Calculated properties

| Crystal | Space group | Method | Energy separation between the two highest valence bands [eV] |
|---|---|---|---|
| Rb3Pm(BO3)2 | P-3m1 | r²SCAN | 0.17 |
| NaPmS2 | R-3m | r²SCAN | 0.00 |
| C18H16O3 | P-1 | r²SCAN+rVV10 | 0.00 |
| Cs2Pd3Po4 | Fmmm | r²SCAN+rVV10 | 0.56 |